Q: What does r2SCAN+D4 give for Y2ScO3Cl3 (Cmme)?
A: The V/N is 17 Å^3/atom.

Q: What does DFT-r2SCAN give for ullmannite-type NiSbSe?
A: The calculated density is 7.59 g/cc, the ΔE vs. competing phases is -15 meV/atom, the E_coh is 3.55 eV atom⁻¹ and the density of states at the Fermi energy is 0.46 per eV per atom.

Task: estimate the DFT-r2SCAN result for intermetallic AcMn4Sn2 (P42/mnm).
Answer: maximum on-site magnetic moment 4.07 Bohr magnetons, saturation magnetic polarisation Js 0.00 T, Fermi-level spin polarization magnitude 0.0 % and energy of the lowest non-ferromagnetic order relative to the ferromagnetic state -120.7 meV per magnetic atom

Task: estimate the DFT-r2SCAN result for BaSeS (P213).
Answer: net magnetization 0.0 μ_B/atom

Q: What does DFT-PBE give for the scandium aluminum hafnium oxide Sc3AlHf3O12 (R3)?
A: The calculated density is 6.89 g/cc, the ΔE vs. competing phases is 22 meV/atom and the E_coh is 7.23 eV atom⁻¹.

Task: estimate the r2SCAN+rVV10 result for MnRuCl6 (C2) (remark: the magnetic order is undecided).
Answer: maximum on-site magnetic moment 4.04 Bohr magnetons, saturation magnetic polarisation Js 0.19 T, Fermi-level spin polarization magnitude 100 % and energy of the lowest non-ferromagnetic order relative to the ferromagnetic state 0.0 meV per magnetic atom

Q: What does DFT-HSE06 give for CaBe(CO3)2 (I-42d)?
A: The net magnetization is 0.0 μ_B/atom.

Task: estimate the DFT-r2SCAN result for the lutetium iron carbide LuFeC2 (Amm2).
Answer: calculated energy gap 0.0 eV

Q: What does r2SCAN+rVV10 give for LiTaF6 (R-3)?
A: The calculated density is 5.08 g/cc, the ΔE vs. competing phases is -70 meV/atom and the E_coh is 5.42 eV atom⁻¹.

Task: estimate the DFT-r2SCAN result for LiLuGeO4 (Imma).
Answer: calculated density 6.65 g/cc and E_coh 5.64 eV atom⁻¹

Q: What does DFT-r2SCAN give for the nickel gallium sulfide NiGa3S6 (P1)?
A: The net magnetization is 0.0 μ_B/atom.

Task: estimate the r2SCAN+U, fully quasi-harmonic result for the aluminum chromium oxide Al3CrO6 (R3).
Answer: fully quasiharmonic direction-averaged coefficient of linear thermal expansion at room temperature (r²SCAN+U) 5.5 ×10⁻⁶ K⁻¹